Calculated properties

Crystal, Space group, System, Method, Result
SSeY, "P4/nmm, tetragonal", "wavelength: 633, thickness: 10", PBE, "plasma energy (minimum over polarisation directions) 0.97 eV; photon-energy span of the optically clear window above the lowest-lying plasmon mode 0.00 eV; reflectance at 633 nm 58 %; localised surface plasmon Q factor (−ε1/ε2) for 633 nm light 0.00; color coordinate L* 65; a* (+ red, − green) 20"
Cu₂Li₃P₂, "R-3m, rhombohedral", -, r2SCAN, plasma energy (minimum over polarisation directions) 0.77 eV; integrated solar absorptance A_sol of an optically flat surface 55 %; localised surface plasmon Q factor (−ε1/ε2) for 633 nm light 0.00; reflectance at 633 nm 20 %; light transmittance τv of a layer of thickness 10 nm under daylight illumination 63 %; absolute reflectance anisotropy between polarizations at 633 nm 9 points
Bi₂Li, "I4/mmm, tetragonal", -, r2SCAN, plasma energy (minimum over polarisation directions) 4.60 eV; integrated solar absorptance A_sol of an optically flat surface 20 %; localised surface plasmon Q factor (−ε1/ε2) for 250 nm light 0.03; reflectance at 250 nm 32 %; light transmittance τv of a layer of thickness 10 nm under daylight illumination 37 %; absolute reflectance anisotropy between polarizations at 250 nm 24 points
InMgPd₂, "Fm-3m, cubic", "wavelength: 633, thickness: 10", PBEsol, "plasma energy (minimum over polarisation directions) 7.83 eV; middle principal plasma frequency normalised by the highest 1; reflectance at 633 nm 71 %; localised surface plasmon Q factor (−ε1/ε2) for 633 nm light 1.62; color coordinate L* 77; a* (+ red, − green) 9"
KPt₂Si₂, "P4/nmm, tetragonal", "wavelength: 633, thickness: 10", r2SCAN, "plasma energy (minimum over polarisation directions) 2.59 eV; middle principal plasma frequency normalised by the highest 1; reflectance at 633 nm 68 %; localised surface plasmon Q factor (−ε1/ε2) for 633 nm light 0.67; color coordinate L* 85; a* (+ red, − green) -4"
HgInMg, "P4mm, tetragonal", "wavelength: 300, thickness: 10", PBEsol, "plasma energy (minimum over polarisation directions) 7.40 eV; middle principal plasma frequency normalised by the highest 1; reflectance at 300 nm 84 %; localised surface plasmon Q factor (−ε1/ε2) for 300 nm light 3.54; color coordinate L* 95; a* (+ red, − green) 0.00"
AsILi₃, "P6₃/mmc, hexagonal", -, r2SCAN+rVV10, plasma energy (minimum over polarisation directions) 0.24 eV; integrated solar absorptance A_sol of an optically flat surface 68 %; localised surface plasmon Q factor (−ε1/ε2) for 633 nm light 0.00; reflectance at 633 nm 36 %
KAlGe, P4/nmm, -, r2SCAN+rVV10, plasma energy (minimum over polarisation directions) 0.16 eV; integrated solar absorptance A_sol of an optically flat surface 63 %; localised surface plasmon Q factor (−ε1/ε2) for 633 nm light 0.00; reflectance at 633 nm 37 %; light transmittance τv of a layer of thickness 10 nm under daylight illumination 35 %; absolute reflectance anisotropy between polarizations at 633 nm 2 points
C₂CaCr, "P6₃/mmc, hexagonal", "wavelength: 633, thickness: 10", PBE, "plasma energy (minimum over polarisation directions) 0.86 eV; reflectance at 633 nm 43 %; localised surface plasmon Q factor (−ε1/ε2) for 633 nm light 0.00; color coordinate L* 68; a* (+ red, − green) 3; CIE b* 10"
CuLiO₃Ti₂, "P4/mmm, tetragonal", "wavelength: 633, thickness: 10", r2SCAN, plasma energy (minimum over polarisation directions) 3.33 eV; middle principal plasma frequency normalised by the highest 1; photon-energy span of the optically clear window above the lowest-lying plasmon mode 0.00 eV; reflectance at 633 nm 34 %; localised surface plasmon Q factor (−ε1/ε2) for 633 nm light 0.00; color coordinate L* 70
IrGaGe, F-43m, "wavelength: 800, thickness: 10", PBEsol, "plasma energy (minimum over polarisation directions) 6.78 eV; reflectance at 800 nm 81 %; localised surface plasmon Q factor (−ε1/ε2) for 800 nm light 1.76; color coordinate L* 76; a* (+ red, − green) -2; CIE b* -6"
InSn4, Cmmm, "wavelength: 532, thickness: 10", PBEsol, "plasma energy (minimum over polarisation directions) 8.70 eV; middle principal plasma frequency normalised by the highest 0.98; reflectance at 532 nm 88 %; localised surface plasmon Q factor (−ε1/ε2) for 532 nm light 2.33; color coordinate L* 95; a* (+ red, − green) -1"
DyS, Fm-3m, -, r2SCAN, plasma energy (minimum over polarisation directions) 7.14 eV; integrated solar absorptance A_sol of an optically flat surface 18 %; light transmittance τv of a layer of thickness 200 nm under daylight illumination 0.0 %; middle principal plasma frequency normalised by the highest 1
Al₂Pd, "Fm-3m, cubic", -, r2SCAN, plasma energy (minimum over polarisation directions) 8.53 eV; integrated solar absorptance A_sol of an optically flat surface 17 %; localised surface plasmon Q factor (−ε1/ε2) for 633 nm light 5.09; reflectance at 633 nm 91 %; light transmittance τv of a layer of thickness 10 nm under daylight illumination 60 %; absolute reflectance anisotropy between polarizations at 633 nm 0 points
AuNbTi₂, "P4₂/mmc, tetragonal", "wavelength: 633, thickness: 10", r2SCAN, "plasma energy (minimum over polarisation directions) 2.83 eV; reflectance at 633 nm 69 %; localised surface plasmon Q factor (−ε1/ε2) for 633 nm light 0.55; color coordinate L* 84; a* (+ red, − green) 1; CIE b* 6"
K₂MgPd₂, "P4/nmm, tetragonal", "wavelength: 633, thickness: 10", r2SCAN, "plasma energy (minimum over polarisation directions) 2.22 eV; middle principal plasma frequency normalised by the highest 1; reflectance at 633 nm 55 %; localised surface plasmon Q factor (−ε1/ε2) for 633 nm light 0.81; color coordinate L* 77; a* (+ red, − green) -1"
BrCs₄F₂, "R-3m, rhombohedral", -, r2SCAN+rVV10, plasma energy (minimum over polarisation directions) 0.05 eV; integrated solar absorptance A_sol of an optically flat surface 84 %; localised surface plasmon Q factor (−ε1/ε2) for 1550 nm light 0.00; reflectance at 1550 nm 56 %; absolute reflectance anisotropy between polarizations at 1550 nm 62 points
Ba2Po5Te, P4/mmm, -, r2SCAN, plasma energy (minimum over polarisation directions) 6.32 eV; integrated solar absorptance A_sol of an optically flat surface 20 %; localised surface plasmon Q factor (−ε1/ε2) for 633 nm light 4.97; reflectance at 633 nm 88 %; light transmittance τv of a layer of thickness 10 nm under daylight illumination 79 %
Ac₂BiPo, "P4/mmm, tetragonal", "wavelength: 633, thickness: 10", r2SCAN, "plasma energy (minimum over polarisation directions) 3.74 eV; photon-energy span of the optically clear window above the lowest-lying plasmon mode 0.03 eV; reflectance at 633 nm 28 %; localised surface plasmon Q factor (−ε1/ε2) for 633 nm light 0.00; color coordinate L* 61; a* (+ red, − green) -1"
Mg5Sn3, P4/nmm, "wavelength: 633, thickness: 10", r2SCAN, "plasma energy (minimum over polarisation directions) 1.33 eV; reflectance at 633 nm 50 %; localised surface plasmon Q factor (−ε1/ε2) for 633 nm light 0.00; color coordinate L* 80; a* (+ red, − green) -2; CIE b* -7"
RbHfSe2, R-3m, -, r2SCAN+rVV10, plasma energy (minimum over polarisation directions) 1.16 eV; integrated solar absorptance A_sol of an optically flat surface 63 %; localised surface plasmon Q factor (−ε1/ε2) for 633 nm light 0.00; reflectance at 633 nm 15 %; visible light transmittance of a 10 nm thick film 66 %
RbZr3C2O2, R-3m, "wavelength: 633, thickness: 10", PBEsol, "plasma energy (minimum over polarisation directions) 0.38 eV; photon-energy span of the optically clear window above the lowest-lying plasmon mode 0.00 eV; reflectance at 633 nm 39 %; localised surface plasmon Q factor (−ε1/ε2) for 633 nm light 0.04; color coordinate L* 55; a* (+ red, − green) 16"
Li3Mg4Ge4, P-43m, -, r2SCAN, plasma energy (minimum over polarisation directions) 3.90 eV; integrated solar absorptance A_sol of an optically flat surface 35 %; localised surface plasmon Q factor (−ε1/ε2) for 300 nm light 0.32; reflectance at 300 nm 50 %; light transmittance τv of a layer of thickness 10 nm under daylight illumination 76 %; absolute reflectance anisotropy between polarizations at 300 nm 0 points
BaMgSn₂Zn, "P4/nmm, tetragonal", "wavelength: 633, thickness: 10", r2SCAN+rVV10, "plasma energy (minimum over polarisation directions) 1.10 eV; middle principal plasma frequency normalised by the highest 1; reflectance at 633 nm 45 %; localised surface plasmon Q factor (−ε1/ε2) for 633 nm light 0.00; color coordinate L* 76; a* (+ red, − green) -3"